First-principles data

Task: estimate the r2SCAN+rVV10 result for Cu on the In site in zinc-blende indium monophosphide (space group No. 216).
Answer: Cu–P nearest-neighbour bond length for charge -1 2.29 angstrom, Cu off-site displacement, q = -1 0.02 angstrom, Cu–P nearest-neighbour bond length for charge -2 2.29 angstrom and Cu off-site displacement, q = -2 0.03 angstrom